First-principles data

At the r²SCAN+rVV10 level, the band of the bend of OH bonded to Si (3 modes per cell) at the reacting site after the step O-H* + HfCl4 → O-HfCl3* + HCl on amorphous SiO2 with 4.1 OH per nm² (1.5 nm² cell) (remark: not checked against measurements; one small patch, and a learned potential made the glass; the product may have lower forms) shows an out-of-plane IR intensity per cell of 34 km/mol.

At the DFT-PBEsol level, the band of the antisymmetric Si-N stretch of NH bonded to two Si (mixed with the bend of NH bonded to two Si; motion of the slab's own bonds; 9 modes per cell) on β-Si3N4(0001) with 6.0 Cl and 6.0 NH per nm² (1.5 nm² cell) (remark: not checked against measurements; rough, from few k-points) shows an infrared intensity per cell, sum of the two in-plane polarizations of 2900 km/mol.

At the rev-vdW-DF2 level, the band of the bend of SiH bonded to three Si (6 modes per cell) at the reacting site before the step N-H* + HfCl4 → N-HfCl3* + HCl on fully passivated Si(100)-2×1 with one NH2 on each dimer atom along one side of the row and one H on each along the other (1.2 nm² cell) (remark: not checked against measurements) shows an out-of-plane IR intensity per cell of 1.7 km/mol.

At the rev-vdW-DF2 level, the band of the bend of GeH bonded to three Ge (2 modes per cell) at the reacting site before the step AsH3(g) → AsH2* + H* (at two bonded surface atoms (bare Ge and bare Ge)) on otherwise H-passivated (110) surface of Ge (1.4 nm² cell) (remark: not checked against measurements) shows an out-of-plane IR intensity per cell of 1.7 km/mol.

At the DFT-PBEsol level, the band of the bend of NH bonded to three Al (the higher in wavenumber of 2 such; one mode per cell) at the reacting site before the step N-H* + Hf(NEtMe)4 → N-Hf(NEtMe)3* + HNEtMe on AlN(10-10), with one NH2 on each top Al and one H on each top N (0.9 nm² cell) (remark: not checked against measurements) shows an out-of-plane IR intensity per cell of 0.0 km/mol.

According to r²SCAN+rVV10, the band of the torsion of OH2 bonded to Ga (mixed with the torsion of OH bonded to Ga; the 3rd highest in wavenumber of 3 such; one mode per cell) on GaN(0001) with 0.75 ML OH and 0.25 ML H2O on the top-layer Ga atoms (1.0 nm² cell) (remark: not checked against measurements; the slab has an unscreened polarization field) has an out-of-plane IR intensity per cell of 0.0 km/mol.

According to DFT-PBEsol, the band of the symmetric Ru-C stretch of CH3 bonded to three Ru (mixed with the skeletal bend at Ru bonded to C and 9 Ru; one mode per cell) at the reacting site before the step Me* + H* → CH4 (earlier: CH4 dissociates at a bond to H) on bare Ru(0001) (1.0 nm² cell) (remark: not checked against measurements) has an out-of-plane IR intensity per cell of 0.0 km/mol.

At the DFT-PBEsol level, the band of the torsion of OH bonded to Hf (mixed with the bend of OH bonded to two Hf; the higher in wavenumber of 2 such; one mode per cell) on amorphous HfO2 with 6.7 OH/nm² (1.2 nm² cell) (remark: not checked against measurements; one small patch, and a learned potential made the glass) shows an out-of-plane IR intensity per cell of 11 km/mol.

According to rev-vdW-DF2, the band of the C-H stretch of CH3 bonded to N (the 2nd highest in wavenumber of 3 such; 2 modes per cell) at the reacting site after the step SiMe3(NMe2) → SiMe3* + NMe2* on adsorbate-free α-Al2O3(0001) (1.4 nm² cell) (remark: not checked against measurements; the product may have lower forms) has an out-of-plane IR intensity per cell of 110 km/mol.

According to DFT-PBEsol, the band of the Al-As stretch of AsH bonded to Al and C (mixed with the motion of the slab's own bonds; one mode per cell) at the reacting site after the step AsH2C(CH3)3(g) → AsHC(CH3)3* + H* (at two bonded surface atoms (bare Al and bare As)) on clean AlAs(110) (1.4 nm² cell) (remark: not checked against measurements; the product may have lower forms; rough, from few k-points) has an infrared intensity per cell, sum of the two in-plane polarizations of 17 km/mol.

At the rev-vdW-DF2 level, the band of the O-H stretch of weakly hydrogen-bonded OH bonded to two Zr (one mode per cell) at the reacting site after the step O-H* + MoO2Cl2 → O-MoO2Cl* + HCl on hydroxyl-covered monoclinic ZrO2(-111) with 4.5 bridged OH groups per nm² (1.3 nm² cell) (remark: not checked against measurements; the product may have lower forms) shows an out-of-plane IR intensity per cell of 17 km/mol.